* 2-atom iridium cluster on oxygen-covered Mo(110) (1/2 monolayer, three-fold hollows, 2×1), lowest form found, including any reaction with the surface: RPBE (remark: the same calculation in r2SCAN+rVV10 missed its lab check; may include a change of the surface itself; it reacts with the surface, and a lower structure may well be missing) energy gain per atom on clustering of isolated adatoms (positive if clustering is favorable) 0.11 eV
* α-cristobalite SiO₂(101) slab with 4.9 single Si–OH groups per square nanometer of surface, reaction O-H* + POCl3 → O-POCl2* + HCl (first ligand exchange), 1.63 nm² cell: HSE06-D3(BJ)//r2SCAN+rVV10 vacuum-aligned lowest empty level of the slab after reaction and purge of any gaseous product -1.78 eV
* amorphous In-Ga-Zn oxide (In:Ga:Zn = 1:3:2), O atom (bonded to 1 In and 2 Ga; 3.05 Å from the defect) at interstitial H (charge -1; as a hydroxyl; nearest metals Ga at 2.4 Å, Ga at 2.7 Å, Ga at 2.7 Å, In at 2.7 Å and In at 2.8 Å): HSE06 on r2SCAN geometries (remark: such values missed their lab check; a learned potential made the glass; metals trap two of the electrons, and in HSE06 such forms are almost never as stable as charge +1) C_Q(¹⁷O) 4.79 MHz
* ZrN (Fm3̄m, cubic), randomly placed Ti atoms on Zr sites, 2.9 per 100 lattice sites, or 6% of the Zr sites: PBEsol density of states at the Fermi level 0.34 states/(eV atom)
* zincblende InP, complex formed by boron incorporated on the indium sublattice and an interstitial hydrogen atom (B_In–Hᵢ), charge -1, C3v symmetry, local vibrational mode: the 5th highest of 7 found about its light atoms, mostly of atoms other than the defect's H and B, degenerate, in a phonon gap: r2SCAN (remark: its lab check passed, but had no case like this; the defect has a further local mode, which wasn't calculated) vibrational frequency in the harmonic approximation 283 cm-1
* the aqueous conversion of [Pb(C3H2O4)2(H2O)]²⁻ (seesaw, singlet, ligand bound by 3 carboxyl O) to [Pb(C3H2O4)2]²⁻ (seesaw, singlet, ligand bound by 4 carboxyl O), balanced by liquid water; ligand, in any protonation state: malonate: ωB97M-V/SMD//B3LYP-D4 with 12 explicit outer waters and a learned potential's vibrations (remark: not checked against measurements; unsure by about 10 kJ/mol) standard Gibbs energy difference (products − reactants) at 25 °C 4.0 kJ/mol
* hydroxylated monoclinic HfO2(001), with 7.6 bridging OH per nm², then modified (OH replaced by F: 5.7 per nm²), recoil ejection of HfF from the surface, kick along the outward normal to the group HfF as a whole with ligands that it shared with its neighbours, which has 4 Hf-O, 1 Hf-F and 1 F-Hf bonds to the surface and whose Hf lies 1.16 Å below the highest atom, 1.06 nm² cell at 0 K: r2SCAN molecular dynamics (remark: not checked against measurements) kinetic energy left in the outward centre-of-mass motion of HfF₂O once free of the surface, estimated for a recoil of 17.54 eV 1.99 eV, kinetic energy left in the outward centre-of-mass motion of HfF₂O once free of the surface, estimated for a recoil of 29.24 eV 13.72 eV
* VSi₂ (P6₂22, hexagonal), N trapped at a vacancy of Si, N next to 1 Si and 3 V, including the vacancy's formation, N taken from N2 gas, removed Si referred to the pure element: RPBE on rescaled r2SCAN geometries (remark: not checked against measurements) E_sol (no ZPE) 2.83 eV, heat of solution with the ZPE correction calculated in r2SCAN 2.84 eV
* bixbyite In2O3 (Ia-3), Si on In's site next to interstitial O, charge +1, C1 symmetry, local vibrational mode: the 2nd highest of 5 found about its light atoms, mainly a stretch of O-Si: r2SCAN (remark: its lab check passed, but had no case like this) harmonic vibrational frequency shift on substituting ³⁰Si for the defect's ²⁸Si -6.1 cm-1, harmonic isotopic shift on replacing ¹⁶O with ¹⁸O at a site 1.70 Å from the defect's Si -28.1 cm-1
* freestanding monolayer h-BN, recoil ejection of N from the surface, kick 50° from the outward normal at a random open azimuth to the N atom, which has 3 N-B bonds to the surface and is outermost, 4.06 nm² cell at 0 K: HSE06 on r2SCAN geometries (remark: not checked against measurements) neutral N removal energy at frozen geometry 13.44 eV
* hydroxylated α-Al2O3(1-102), with 4.1 terminal OH and 4.1 bridging OH per nm², after adsorbing 1.6 HCl per nm², removal of one surface atom as H2O(g), 1.22 nm² cell: r2SCAN+rVV10 (remark: not checked against measurements; an upper bound; the starting surface has a lower form) removal energy at the easiest site found, with any ligands taken from the surface 1.88 eV
* CO₂ on a Ge(100)-(2×1) slab whose dimer atoms each carry one H, coverage 0.78 per nm², intact: r2SCAN+rVV10 net Bader charge of the adsorbate -0.04 e, adsorbate-induced shift of the vacuum level 0.04 eV